Calculated properties

[DFT (PBEsol)] Ni2Ti2GeSi [Pmc2_1]: Debye characteristic temperature from elastic data = 552.3 K
[r2SCAN+D3(BJ)] Rh8Pd intermetallic [I4/mmm], neutral interstitial B atom, 27-atom simulation cell, Rh-rich chemical potentials: energy of formation = -0.12 eV